compound & symmetry & method & result \\
\hline
CuAlTeSe & I2$_{1}$2$_{1}$2$_{1}$, orthorhombic & r2SCAN+D4 & volumetric mass density 5.11 g/cc; energy relative to competing phases 26 meV per atom \\
RbTlMg$_{2}$F$_{6}$ & Fm$\bar{3}$m, cubic & DFT-r2SCAN & volumetric mass density 5.57 g/cc; energy relative to competing phases -1 meV per atom; cohesive energy 4.46 eV per atom \\
NiPdGe2 & Pmn21 & DFT-r2SCAN & V/N 14.8 A^3/atom \\
In$_{2}$AsP under +1.8% strain & - & VASP (HSE06, coarse mesh) & log₁₀ C$_{n}$ (direct Auger) -29.63 cm⁶/s; energy offset of the lowest satellite valley (X or L) 0.990 eV \\